Calculations on PtNiGe₂ (Pmn2₁, No. 31) (-1% biaxial strain in the (001) plane) with DFT (r2SCAN) yield a longest distance from Ge to its first shell of neighbours of 2.622 Å and a strain normal to the (001) plane of 1.281 %.

With DFT-PBE, we obtain for SnVSeTe3 (P3m1) a net moment of 0.2 μB per atom.

With DFT-PBE, we obtain for Al₂GaNP₂ (P3m1, No. 156) (at 3 GPa) (remark: without LO-TO splitting) a top optical phonon of 685 cm⁻¹.

Calculations on PbCdS₂ (Cm, No. 8) with PET-OMAD-S (machine-learned potential) yield a volume of 23 Å³ per atom.